| Formula | Symmetry | System | Theory | Remark | Result |
|---|---|---|---|---|---|
| MoP | P-6m2 | (11-20) surface, 8.1 Å film | DFT-PBEsol | - | work function 4.61 eV |
| MoSeTe | P3m1, #156 | two-dimensional (2D) nanosheet, layer count 2 | DFT (LDA) | doubtful | ionization energy 5.75 eV |
| TaMnFe4 | P63mc | - | RPBE | doubtful: it includes the strain energy of another functional's geometry | formation energy -0.03 eV/atom |
| Al | Fm-3m | (001) surface, 6.0 Å film | DFT (LDA) | - | density of states within about 0.2 eV of the Fermi level 0.375 states/eV per atom |